Computed values

Task: estimate the PET-OMat-S (machine-learned potential) result for the (10-11) facet of Li2CeN2 (P-3m1, trigonal) (film thickness 8.0 Å).
Answer: γ_surf 0.66 J/m2

Task: estimate the r2SCAN result for the (100) facet of SrCuNiP2 (I-4m2, tetragonal) (film thickness 6.0 Å) (remark: doubtful).
Answer: electronic density of states near the Fermi level (within about 0.2 eV) 0.488 states/eV per atom